First-principles data

Nb2W5C2N5 (P-6m2); PBEsol+DMFT; largest lasting magnetic moment of any d shell in the paramagnetic regime: 0.013 μ_B; max. instantaneous d moment: 1.586 μ_B